First-principles data

cubic Cd₂RbCsBr₆ in Fm3̄m, no. 225 by PBEsol (remark: doubtful: the cell and its end members may not have kept one structure) → energy of mixing ΔE_mix (reference states: CsCdBr₃ and RbCdBr₃, both in space group Pm3̄m) 0.133 meV/atom